Calculated properties

| Compound | Space group | System | Theory | Remark | Result | measured |
|---|---|---|---|---|---|---|
| chalcopyrite zinc tin arsenide | - | - | DFT-PBEsol | - | polycrystalline shear modulus in the Voigt-Reuss-Hill approximation 32.37 GPa; isotropic Young's modulus in the Voigt–Reuss–Hill (VRH) scheme 82.64 GPa; C11 89.44 GPa; C12 47.72 GPa; C13 47.13 GPa; C33 91.82 GPa | Young's modulus = 98 GPa |
| Ra2CaSeO6 | Fm-3m | (110) surface, 5.9 Å film | hybrid DFT (HSE06) | doubtful: it includes the strain energy of another functional's geometry | surface energy γ 1.11 J/m² | - |
| trigonal CsIO6Pd | P312 | neutral Kr in an interstitial position (Kr_{i}), 27-atom cell, from the pure elements | hybrid DFT (HSE06) | doubtful: it includes the strain energy of another functional's geometry | ΔE_f 1.21 eV | - |
| Hf2Se4Te2Ti | - | neutral missing Te atom (VTe) (next to 1 Hf and 2 Ti) in a sheet, 27-atom cell, from the pure elements | MS-PBEl | doubtful: it includes the strain energy of another functional's geometry | ΔE_f 1.73 eV | - |
| triclinic NiPd8Pt3 | P1 | - | hybrid DFT (HSE06) | - | magnetic moment 0.49 μB per atom | - |
| tetragonal Ni6RuZn | P4/mmm | neutral Ru-on-Zn antisite (RuZn), 32-atom cell | DFT (r2SCAN) | - | average outward displacement of the defect's nearest neighbors -0.009 Å; greatest distance moved by any host atom 0.030 Å | - |
| TiBi4 | C2/c | (001) surface, 6.8 Å film | HISS | doubtful: it includes the strain energy of another functional's geometry | surface energy γ 0.17 J/m² | - |
| tetragonal AlLa2Ni4P3 | P-4m2 | neutral missing P atom (VP) (4-fold site), 30-atom cell | DFT (LDA) | - | DOS near E_F (about ±0.4 eV) 0.671 states/eV per atom | - |
| Sn3Si3CGe5 | Cm | Bi substituting for Ge (site 1 of 5), 1 in 15 | DFT (r2SCAN) | - | DOS near E_F (about ±0.4 eV) 0.134 states/eV per atom | - |
| tetragonal In2S2Se | I41md | substitutional Po impurity at the S site (PoS), 1 in 16 | DFT-PBEsol | - | ΔE_sub 0.85 eV | - |
| monoclinic AsCdGeP | Cc | (010) surface, 8.2 Å film | DFT-PBEsol | - | electron affinity χ 4.46 eV | - |
| tetragonal Ga2GeMgN4 | I-42m | substitutional P impurity at the N site (PN), 1 in 20 | r²SCAN+rVV10 | doubtful: the cell may not be fully relaxed | calculated widest band gap in the vicinity of the Fermi level 2.113 eV; calculated HOMO-LUMO gap 2.113 eV | - |
| orthorhombic HgSe2Tl2 | Pbam | (010) surface, 17.1 Å film | DFT (r2SCAN) | - | ⟨d_NN⟩ 2.709 Å; distance between the top and bottom atomic planes of the slab 15.65 Å; minimum atomic pair distance r_min 2.438 Å | - |
| rhombohedral BaGe2Mg2Zn2 | R-3m | (11-20) surface, 4.5 Å film | DFT-PBEsol | - | surface energy γ 0.63 J/m² | - |
| tetragonal LaMnP2Ru | I-4m2 | neutral missing La atom (VLa), 25-atom cell, from the pure elements | DFT (r2SCAN) | - | ΔE_f 4.09 eV | - |
| Br6Ga2Ra | - | 2D form | MS1 | - | VBM depth below vacuum 7.00 eV | - |
| Hf2S3 | - | (010)-cut slab, about 11 Å thick | DFT (LDA) | - | E_vac − E_F 4.30 eV | - |
| KBr3 | P-1 | - | r²SCAN-L | doubtful: it includes the strain energy of another functional's geometry | formation enthalpy -1.11 eV per atom | - |
| CsAsH2 | Cm | (010) surface, 11.9 Å film | hybrid DFT (HSE06) | - | calculated lowest direct bandgap 2.626 eV | - |
| monoclinic InSSe | P21/c | neutral O in an interstitial position (O_{i}), 24-atom cell, from the pure elements | SevenNet-l3i5 (machine-learned potential) | - | ΔE_f -0.91 eV | - |
| hexagonal NiSiTi | P-62m | - | SevenNet-0 (machine-learned potential) | - | C44 82.93 GPa; Poisson's ratio (Hill) 0.337; polycrystalline longitudinal sound velocity 6.857 km/s; polycrystalline shear wave velocity 3.401 km/s; Debye characteristic temperature from elastic data 481.5 K | - |
| ZrAu2Al2 | P4/nmm | (100) surface, 6.1 Å film | r²SCAN+SOC | - | DOS near E_F (about ±0.2 eV) 0.584 states/eV per atom | - |
| orthorhombic FeIn6Os | Pmn21 | - | DFT (r2SCAN) | - | crystal density 8.883 g/cm3; ⟨d_NN⟩ 2.626 Å; lattice parameter a 7.283 Å; lattice constant b 6.921 Å; unit-cell parameter c 6.934 Å; avg. distance from Os to its 9 NNs 2.763 Å | - |
| tetragonal Al3Mn | P42/mnm | - | r²SCAN+rVV10 | - | maximum local spin moment 1.175 μB | - |